DFT results

PBEsol on HSE06 geometries gives the model's 2 Si atoms bonded to three O and one Si in the Si in a stack of SiO2 on Si(001) (model 3) (remark: atoms' shifts narrowly missed their lab check; one small model of the interface; the frozen core made Si's shifts 12% too large in test molecules) an average initial-state binding-energy shift ΔE_B of the Si 2p level from its mean in the silicon interior of 1.25 eV, a lower end of the range of initial-state Si 2p binding energy shifts from the average line inside the Si of 0.84 eV and a Si 2p ΔBE_max (initial state, vs. Si-interior mean) of 1.66 eV.
B2GP-PLYP-D3(BJ)//ωB97X-D3(BJ) gives the gas-phase dissociative ionization e⁻ + SiMe3(SH) → SiMe3⁺ + SH + 2 e⁻ (remark: not checked against measurements) a thermodynamic threshold energy at 0 K of 10.15 eV.
HSE06 gives interstitial H near the interface of Si0.75Ge0.25 on Si(001) with the Si0.75Ge0.25 coherently strained (1.3 Å into the Si0.75Ge0.25 from interface 1, bonded to 2 Si at charge +1, bonded to 1 Si at charge -1, Fermi level at the VBM of Si0.75Ge0.25, against H2 molecules) (remark: one site in one model; not checked against measurements) an E^f (q = 0) of 1.81 eV and an E^f (q = -1) of 2.14 eV.
HSE06 on r2SCAN geometries predicts that a Ga atom (bonded to 4 O; 1.63 Å from the defect) at an O vacancy (charge 0; the missing O was bonded to 2 Ga and 1 Zn; nearest metals Ga at 1.6 Å, Zn at 1.6 Å, Ga at 1.7 Å, Zn at 3.1 Å and In at 3.3 Å) in non-crystalline InGaZnO4 (remark: such values missed their lab check; a learned potential made the glass) has a ⁷¹Ga quadrupole coupling C_Q (eQV_zz/h) of 8.0 MHz.
r2SCAN+rVV10 gives one NH3 molecule on free-standing graphene with a six-atom hole (one ring) (remark: r2SCAN+rVV10 missed its lab check on the few such cases measured; one such state, which may not be the lowest) an energy relative to the free gas (dissociated and chemisorbed) of -7.82 eV.
r2SCAN-D4//ωB97X-D3(BJ) predicts that gaseous FeI (name: iron monoiodide) (remark: a ground state's spin is unsure) has a quartet-state electronic energy with respect to the sextet state of 0.03 eV.
r2SCAN+rVV10 predicts that atomic Cl adsorbed on bare α-MoO3(010) (coverage 0.77 per nm²) has a surface deformation energy of 0.02 eV, a ΔE_int of the deformed adsorbate and slab of -0.24 eV, an adsorption energy contribution from nonlocal vdW correlation of -0.12 eV and a ΔZPE_ads of 0.01 eV.
CCSD(T)//ωB97X-D3(BJ) gives gas-phase negative ion formation via e⁻ + RuH2F2 → RuHF2⁻ + H (remark: not checked against measurements) a thermodynamic threshold energy at 0 K of 0.42 eV.